Simulation summary

According to r²SCAN molecular dynamics, the recoil ejection of Ru from the surface of clean Ru(10-10) (outermost Ru, 8-fold Ru-Ru bonded to the surface, knocked at 25° to the outward normal with a random open azimuth, 11.24 eV recoil, single trajectory, 0.92 nm² slab cell, 0 K) has a sphere-integrated magnetic moment on the Ru after 12.9 fs of 1.81 μB, a sphere-integrated magnetic moment on the Ru after 25.44 fs of 2.44 μB, a sphere-integrated magnetic moment on the Ru after 41.23 fs of 2.73 μB, a sphere-integrated magnetic moment on the Ru after 56.03 fs of 2.82 μB, a sphere-integrated magnetic moment on the Ru after 75 fs of 2.94 μB and a sphere-integrated magnetic moment on the Ru after 98.89 fs of 3.02 μB.